We ran ωB97X-D3(BJ) on the gas-phase reaction Hf(CH3O)3Cp + B(OH)(OSiH3)2 → Hf(OB(OSiH3)2)(CH3O)2Cp + CH3OH (second reactant: a molecular model of boron's hydroxyl; surface modeled: silica) and found that its ΔS_r(T = 298 K, P = 1 bar) is -29.5 J/(mol K). When CCC* → C2* + C* on O-precovered Ru(10-15) (14.8 O/nm²) (1.35 nm² cell) is calculated with RPBE//rev-vdW-DF2 (remark: not checked against measurements; the surface itself rearranges; the layer rearranges into a higher form than its reference, and a lower one may exist; the search may have missed a lower arrangement of the layer), the Δ_rE for separately adsorbed species is 0.13 eV. We ran rev-vdW-DF2 on monolayer SnSe2 supported by a polar CuBiP2Se6 monolayer (√3×√3 on 1×1 cells, rotated by 30°, the polar layer strained to fit, the polar layer's dipole away from SnSe2, which lies on its side without the Cu) (remark: not checked against measurements) and found that its vacuum-aligned VBM (upper-side vacuum) is -6.141 eV and its CBM vs. vacuum (top surface) is -5.386 eV. When an adsorbed niobium cluster of 6 atoms on clean GaAs(110) (lowest form found, unreacted with the surface) is calculated with DFT-PBEsol (remark: the same calculation in r2SCAN+rVV10 missed its lab check; an atom lies within the surface; a larger cell may hold a lower, longer shape; rests on an intact structure that is metastable against reacting with the surface; the program warned about an electronic state), the cohesive energy per atom of the adsorbed cluster, including its bonding to the surface, vs. free atoms (positive = bound) is 6.44 eV. When In/Rh(111) (single adatom, B step, triangular microfacet) is calculated with transition-state theory on PBEsol (remark: the same calculation in r2SCAN+rVV10 missed its lab check on barriers; the prefactor is assumed, and may be tenfold off), the interlayer mass-transport rate per path, exchange mechanism, downward, at 25 °C is 1.2 s⁻¹, the interlayer mass-transport rate per path, exchange mechanism, downward, at 100 °C is 320 s⁻¹, the interlayer mass-transport rate per path, exchange mechanism, downward, at 250 °C is 180000 s⁻¹ and the interlayer mass-transport rate per path, exchange mechanism, downward, at 400 °C is 6e+06 s⁻¹. When the reaction CH4* → CH3* + H* on Ru/Si-terminated CsCl-type RuSi(110) precovered with 8.2 CH3 per nm² (0.97 nm² cell) is calculated with harmonic transition-state theory on rev-vdW-DF2 (remark: this method missed its lab check on clean surfaces' barriers; the surface itself rearranges; the layer rearranges into a higher form than its reference, and a lower one may exist; the barrier may be too high, as the path starts above the reactants' lowest state), the log10 of the reverse rate constant in s⁻¹ at 300 °C, per site at unit coverages is 9.5. We ran HISS on Mg on Ga's site near the interface of amorphous HfO2 on amorphous InGaZnO4 (3.1 Å into the amorphous InGaZnO4 from interface 1) (remark: one site in one model; shallow levels aren't counted; includes a wider rearrangement of the stack) and found that its energetically favored charge state with the Fermi level at the top of the valence band of amorphous InGaZnO4 is 1 e and its charge state of lowest formation energy at the conduction band minimum of amorphous InGaZnO4 is -1 e. We ran PBEsol with a finer k-mesh on r²SCAN+rVV10 geometries on the short-circuited Pt/o-Hf0.5Zr0.5O2/Pt heterostructure (polar Pca2_1 phase, all layers (111)-oriented) (6 cation planes thick, ordered alloy, fcc Pt strained to fit the film, abrupt single-domain model, polarization counted from cubic fluorite, with 1/2 O added and 1/2 H added for each outermost cation at its top interface, polarized toward the top interface) (remark: not checked against measurements; an electrode reconstructed; an electrode reconstructed in the reference capacitor; includes any change in the interface's reconstruction) and found that its interfacial OH formation energy relative to the stoichiometric interface, with O2 and H2 at 0 K and no corrections is -2.27 eV per OH added. We ran ωB97M-V/SMD//B3LYP-D4 on the first transition state (TS1) along the pathway by which HCl breaks the Al–O bond of AlCl2(H2O)-OAl(OH)2(H2O) (a cluster representing Al2O3) in water (3 further explicit waters, etchant at 1 mol/L, its parts already together, a path on which the metal first binds the new group; at this point: Al-Cl forms and H transfer) and found that its Wiberg bond index of the Al–O bond to the leaving group is 0.45, its IAO net charge q(Al) of the central atom is 1.10 e, its net atomic charge of the leaving O from IAO population analysis is -0.88 e and its Wiberg bond index of the forming Al–Cl bond is 0.50. When a F–vacancy defect pair (FO–VHf) in hafnon (HfO4Si) (charge 0, spin 1/2, about C1 symmetry, nucleus: O with 1 Si at 1.61 Å and 2 Hf at 2.13 to 2.27 Å, 2.73 Å from the atom with the most spin) is calculated with r²SCAN on HSE06 geometries (remark: this charge is never the stable one), the N↑ − N↓ in the atom's Voronoi cell is 0.034 electrons. We ran r²SCAN-D4//ωB97X-D3(BJ) on gaseous VCl3(NEt2) (name: trichloro(diethylamido)vanadium) (remark: not checked against measurements; the double hybrid and the other functionals disagree; the ion is at best metastable) and found that its adiabatic IE is 7.75 eV. When atomic H adsorbed on Al/Ni-terminated NiAl(110) precovered with 4.9 Al(CH3) per nm² (1.64 nm² cell) is calculated with rev-vdW-DF2 (remark: this method missed its lab check on clean surfaces), the formation energy w.r.t. H2 gas is -0.21 eV.